First-principles data

At the r²SCAN+rVV10 with HSE06 band edges level, a V_I center in ReI3 (trirhenium nonaiodide) (P2_1/m, No. 11) (Wyckoff 4f, x = 0.15, y = 0.59, z = 0.98) shows an emission width at 300 K (hole capture at charge 0) of 0.25 eV.
At the r²SCAN with HSE06 band edges level, As on S's site in LiAg2PS4 (I-42m) shows a transition level above valence band (0/-1) of 1.50 eV and a transition level below conduction band (0/-1) of 1.27 eV.
According to r²SCAN+rVV10, a neutral Cu vacancy in Cu2CdGeTe4 (I-42m) (Cu-rich) has a formation energy of 0.1 eV.
According to r2SCAN meta-GGA, WAl2O6(001) (P4_2/mnm, No. 136) (top layer AlO2, then WO2, from the bulk band edges) has an ionization potential of 5.6 eV.
At the r²SCAN+rVV10 with HSE06 band edges level, S vacancy in KNdS2 (R-3m) (remark: further charges may be stable) shows an emission width at 300 K (hole capture at charge +1) of 0.46 eV.
According to r²SCAN with HSE06 band edges, Ba vacancy in Ba3ZnON2 (P4/mmm) (site 1a at 0 0 0, in the growth that favours it most) has a formation energy with Fermi level in mid gap of 2.71 eV.
According to r2SCAN meta-GGA, the (100) surface of Na4Be2SnSi6O18·2H2O (C2/c) (ending in half a plane of Be over 2 O) has a tensile surface stress averaged over directions of -0.3 N/m.
At the HSE06 hybrid DFT level, Bi4Au3Nd3(110) (I-43d, No. 220) (top layer 2 Bi, then NdAu, from the bulk band edges) (remark: 4f levels left out) shows an electron affinity of 4.1 eV.